Calculations on an Al atom (in AlCl2; bonded to 2 Cl, and to 2 F of the surface) of reacted AlCl3 (split into AlCl2 (on Al and F) and Cl (on Al)) on AlN(0001) surface with three F atoms per four surface Al atoms (coverage 1.00 per nm²) with r²SCAN ΔSCF on r²SCAN+rVV10 geometries (remark: its lab check passed, but had no case like this; the slab has an unscreened polarization field; other products may be lower) yield an Al 2p3/2 XPS shift due to final-state effects, measured from the substrate's own peak of 0.83 eV.